Calculated properties

the gas-phase dissociative ionization e⁻ + TeO2F2 → TeO2F + F⁺ + 2 e⁻; B2GP-PLYP-D3(BJ)//ωB97X-D3(BJ) (remark: not checked against measurements); thermochemical threshold Eth(0 K) 20.82 eV
amorphous In-Ga-Zn-O (In:Ga:Zn = 1:1:4), Zn atom (bonded to 4 O; 3.80 Å from the defect) at an O vacancy (charge 0; the missing O was bonded to 4 Zn; nearest metals Zn at 1.7 Å, Zn at 1.9 Å, Zn at 1.9 Å, Zn at 3.0 Å and In at 3.4 Å); HSE06 on r²SCAN geometries (remark: such values missed their lab check; a learned potential made the glass); ⁶⁷Zn quadrupolar coupling constant C_Q -23.1 MHz
platinum dialuminide (space group Fm-3m), neutral missing aluminum atom (VAl), Δμ_Al = 0 relative to the pure element; PBEsol on rescaled r²SCAN geometries (remark: not checked against measurements); defect formation enthalpy ΔHf 2.5 eV
polar orthorhombic (Pca21) HfO2 with Al on 6.25% of the cation sites and compensating vacancies on 1.56% of the O sites, stress-free boundary conditions, one quasirandom Hf30Al2O63 simulation cell, whole-cell polarization switching that swaps polar and spacer layers; r²SCAN (remark: the same calculation in r2SCAN+rVV10 missed its lab check; another path to the same state is lower; real films switch at far lower fields); Ec,int from the path's maximum slope, forward direction 13.3 MV/cm; intrinsic coercive field from the maximum slope of the switching path, backward 8.0 MV/cm
amorphous SiO2 with a methylated surface, used as a model of SiOCH, having 2.8 Si-CH3 and 1.4 OH per square nanometer, butyltrihydroxysilane adsorbed, A = 1.45 nm² per cell; transition-state theory on HSE06-D3(BJ)//r²SCAN+rVV10 (remark: not checked against measurements; one patch of a glass that a learned potential made; the slab may have a lower form); Arrhenius Ea for molecular desorption at 250 °C 1.12 eV; log10(k_des/s⁻¹) for molecular desorption at 150 °C 6.4; log10(k_des/s⁻¹) for molecular desorption at 250 °C 9.0; log10(k_des/s⁻¹) for molecular desorption at 350 °C 10.7; log10(k_des/s⁻¹) for molecular desorption at 450 °C 11.9
AbC AcB-stacked antiparallel bilayer PtSe2, stacking listed bottom to top, anions in uppercase, under an out-of-plane electric field D/ε0, positive pointing up, fixed atomic positions; LDA (remark: not checked against measurements); area-normalized OOP electronic polarizability over ε_0 (slope of the potential step ΔV vs. applied field) 9.89 Å
dimerized Si(100) (2×1) with one Si-H bond on every dimer atom vs. a-SiO2 with [OH] = 4.1 nm⁻², initial uptake of SiHCl3 with no inhibitor, gas-phase precursor at a pressure of 10 Pa; transition-state theory on HSE06-D3(BJ)//r²SCAN+rVV10 (no better than guessing on published processes) (remark: r2SCAN+rVV10 missed its lab check on sticking probabilities; first steps on ideal surfaces, not a film's selectivity; one patch of a glass that a learned potential made; the limits are for a further step that takes 1 s or no time; the slab has a lower form; this approach missed its lab check on selectivity); lower bound of the common logarithm of the H-terminated Si to SiO2 uptake-rate ratio at T = 400 °C -7.6; lower bound of the common logarithm of the H-terminated Si to SiO2 uptake-rate ratio at T = 500 °C -6.3; lower bound of the common logarithm of the H-terminated Si to SiO2 uptake-rate ratio at T = 600 °C -5.4; upper-bound log10 relative uptake rate on H-passivated Si with respect to SiO2 at 400 °C -5.4; upper-bound log10 relative uptake rate on H-passivated Si with respect to SiO2 at 500 °C -4.4; upper-bound log10 relative uptake rate on H-passivated Si with respect to SiO2 at 600 °C -3.6
CH3NCH2CHN(CH2)CH3(a) → CH3N(CH2)CHCHNCH3(a) + H(a) on CoSi(100)-Co/Si; harmonic transition-state theory on RPBE//rev-vdW-DF2; log10(k1/s⁻¹), forward step, T = 200 °C 2.5; log10(k1/s⁻¹), forward step, T = 300 °C 4.5; log10(k1/s⁻¹), forward step, T = 400 °C 5.8; log10 of the reverse rate constant in s⁻¹ at 300 °C, per site at unit coverages 2.0
the reaction MoCp(CO)2(NO)* → MoCp(CO)(NO)* + CO* on Mo(110) precovered with 11.4 H per nm², 1.75 nm² cell; rev-vdW-DF2 (remark: this method missed its lab check on clean surfaces' barriers; an adsorbed state may be short-lived; the barrier may be too high, as the path starts above the reactants' lowest state); transition-state energy relative to the adsorbed reactant 1.14 eV
low-density non-crystalline InGaZnO4 (mass density 5.53 g/cm³), In atom (with a share of the trapped electrons; neighbours O at 2.15, 2.16, 2.21 and 2.23 Å; nearest metal In at 2.89 Å; 2.04 Å from the defect) at an O vacancy (charge 0; the missing O was bonded to 2 In and 1 Ga; nearest metals In at 1.9 Å, In at 2.0 Å, Ga at 2.9 Å, Zn at 3.9 Å and Zn at 4.0 Å); LAK ΔSCF on r²SCAN geometries (remark: not checked against measurements; a learned potential made the glass); ΔBE(In 3d) relative to the In mean in the defect-free film -0.32 eV
HI on Si-terminated Mo3Si(110); RPBE//rev-vdW-DF2 (remark: the same calculation in rev-vdW-DF2 missed its lab check; some starts fell apart, so it may be short-lived); adsorption energy (negative values indicate binding) -0.03 eV
Si-O bond breaking by H2O in the water-solvated Si(OH)3-OSiH3 cluster model of SiO2, microsolvated by 6 additional waters, in pure water, associative channel; ωB97M-V/SMD//B3LYP-D4 (remark: this method missed its lab check; the change with temperature is unreliable); largest free energy barrier at 80 °C measured from the reactants or any preceding minimum 90.2 kJ mol⁻¹; base-10 logarithm of the per-bond Eyring rate (s⁻¹) in neat water at 80 °C -0.5; largest free energy barrier at 160 °C measured from the reactants or any preceding minimum 108.1 kJ mol⁻¹; base-10 logarithm of the per-bond Eyring rate (s⁻¹) in neat water at 160 °C -0.1
Al substituting for Co at the Σ11 (113)[1-10] symmetric tilt grain boundary in fluorite CoSi2, one solute atom per 0.94 nm²; RPBE (remark: not checked against measurements; the fracture surfaces are metastable); ΔW_sep per solute atom (Rice-Wang), solute at the most stable site of either fracture surface, negative for embrittlement -1.19 eV
zinc-blende GeSi (space group F-43m), Hf on Ge's site, ordered model, neutral, Hf relaxed off the site; r²SCAN; smallest eigenvalue of the on-site force-constant matrix of Hf 4.8 eV/Å²; on-site force constant of Hf along the intermediate principal axis 17.5 eV/Å²; maximum principal value of the onsite force-constant tensor Φii of the hafnium atom 17.5 eV/Å²
amorphous In-Ga-Zn-O (In:Ga:Zn = 10:1:1), O atom (neighbours In at 2.16 Å (which has 6 O), In at 2.19 Å (5 O), In at 2.21 Å (5 O), In at 2.41 Å (6 O); 1.77 Å from the defect) at an O vacancy (charge +2; the missing O was bonded to 3 In; nearest metals In at 1.7 Å, In at 2.3 Å, In at 2.4 Å, In at 3.1 Å and In at 3.3 Å), 1 eV broadening applied, energy calibrant: measured ZnO peak; r²SCAN with a full core hole (remark: such values missed their lab check; a learned potential made the glass; includes a lasting rearrangement of the glass); leading-edge position of the O K-edge XAS at σ_abs = 0.25 Mb 531.32 eV; centre of gravity of the oxygen K-edge X-ray absorption spectrum over 528–548 eV 537.97 eV; photon energy of the 1st of 2 absorption maxima at the oxygen K edge 533.0 eV; energy of the 2nd of 2 maxima in the oxygen K-edge X-ray absorption spectrum 536.2 eV
SiClCH3(ads) on NiSi(111) with Ni/Si termination; RPBE//rev-vdW-DF2 (remark: the same calculation in rev-vdW-DF2 missed its lab check); E_f (vs. CH4(g), SiH4(g), HCl(g), H2(g)) -0.85 eV